Formula, Symmetry, Case, Theory, Remark, Principal ²⁵Mg hyperfine value (smallest in size) [MHz], Principal ²⁵Mg hyperfine value (middle in size) [MHz], Principal ²⁵Mg hyperfine value (largest in size) [MHz]
wurtzite AlN, P63mc, "C on N's site next to Mg on Al's site, charge +1, spin 1/2, about C1 symmetry, nucleus: Mg with 3 N at 1.99 to 2.05 Å and 1 C at 2.37 Å, part of the defect, 2.37 Å from the atom with the most spin", HSE06, this charge is never the stable one; the isotropic part lacks core polarization, -2.94, -2.98, -7.66